DFT results

DFT-LDA predicts that RuCoNi₂Si₈ (Fmmm) has a DOS within ~0.4 eV of E_F of 0.313 states/eV per atom.